Computed values

GGA-PBEsol gives an anatase cell of 8 TiO₂ units with 1 In and 1 Ta occupying Ti positions (lowest arrangement found, stress-free, space group P2, the ideal anatase cell's axes a ≤ b) (remark: not checked against measurements; functionals disagree on whether it's polar; the cell is polar, so this may be a frozen ferroelectric's response; its symmetry isn't settled; includes local shifts around the defects) an ionic polarization calculated from formal charges of 1.2 μC/cm2. LDA predicts that Sn-substituted rutile TiO₂ (1 Sn_Ti per 8-f.u. cell) ((110) film at +2% biaxial strain, space group Cm, the ideal rutile cell's axes a ≤ b) (remark: not checked against measurements; the cell is polar, so this may be a frozen ferroelectric's response; undoped rutile TiO2 comes out much too soft; includes local shifts around the defects) has an ionic polarization calculated from formal charges of 7.7 μC/cm2. LDA gives (Al, Li) co-doped rutile TiO₂ (1 Ti-site Al and 1 interstitial Li in 8 f.u.) (lowest arrangement found, stress-free, space group P1, the ideal rutile cell's axes a ≤ b) (remark: not checked against measurements; the cell is polar, so this may be a frozen ferroelectric's response; undoped rutile TiO2 comes out much too soft; includes local shifts around the defects) an ionic polarization calculated from formal charges of 6.3 μC/cm2. GGA-PBEsol predicts that perovskite CaTiO₃ with 2 Ca replaced by La and 2 Ti by Sc in a supercell of 8 formula units (one quasi-random cell, stress-free, space group P1, pseudocubic axes a ≤ b ≤ c) (remark: not checked against measurements; the perovskite cell's tilts and polarity may come from its cation order; functionals disagree on how polar it is; the cell is polar, so this may be a frozen ferroelectric's response; includes local shifts around the defects) has an ionic polarization calculated from formal charges of 8.5 μC/cm2.